Computed values

Experimentally, unstrained HgTe (F-43m) has a band gap of 0.0 eV (300 K).
Q: What does HSE give for HgTe (space group F-43m) (on the lattice of CdTe)?
A: The calculated band gap is 0.0 eV.